Calculations on NbHfO4 in Cmmm with PBEsol yield a DOS within ~0.2 eV of EF of 0.487 states/eV per atom.

With LDA, we obtain for hcp Ir in P63/mmc a DOS within ~0.2 eV of EF of 1.111 states/eV per atom.

Calculations on TaPbS2 in P63/mmc ((0001)-plane biaxial strain: -0.8%) with SCAN (remark: doubtful) yield a DOS within ~0.2 eV of EF of 0.363 states/eV per atom.

Calculations on Hf2VCN2 in Imm2 ((010)-plane biaxial strain: -4.5%) with rSCAN (remark: not the ground state; doubtful) yield a DOS within ~0.2 eV of EF of 0.454 states/eV per atom.